Compound  System  Functional  Remark  E_a from an Arrhenius fit of the defect diffusivity over 100–400 °C, charge state +2 [eV]  Common logarithm of the pre-exponential diffusion constant D₀ in cm² s⁻¹, charge state +2, 100 to 400 °C
missing oxygen atom in amorphous In-Zn oxide with an In-to-Zn atomic ratio of 2:1  structure 6, 168 atoms per cell  HSE06 + transition-state theory with r2SCAN prefactors  a learned potential made the glass; not checked against measurements  0.90  -1.6
O-site vacancy in an amorphous InGaZnO4 model cooled at 3 K/ps  structure 3, 168 atoms per cell  HISS + transition-state theory with r2SCAN prefactors  a learned potential made the glass; not checked against measurements  1.57  -0.6